Computed values

We ran PET-OMat-S+D3(BJ) (machine-learned potential) on BaCaPH (space group P6$_3$mc) and found that its volume per atom is 26.0 Å³/atom. We ran MACE-MPA-0 (machine-learned potential) on MgRh$_2$Si (space group P4/mmm) and found that its volume per atom is 13.8 Å³/atom.